{"compound": "low-density a-InGaZnO₄ (ρ = 5.24 g/cm³)", "system": "O atom (bonded to 1 In, 1 Ga and 1 Zn; to 1 In, 1 Ga and 2 Zn without the defect; 2.22 Å from the defect) at an O vacancy holding one H (charge +1; as H on metal; the missing O was bonded to 2 In and 1 Ga; nearest metals In at 2.0 Å, Ga at 2.0 Å, In at 2.1 Å, Ga at 3.0 Å and In at 3.5 Å)", "method": "HSE06 on r2SCAN geometries", "remark": "such values missed their lab check; a learned potential made the glass; the sign means little, as η is near 1", "quadrupole coupling C_Q of ¹⁷O [MHz]": 3.42}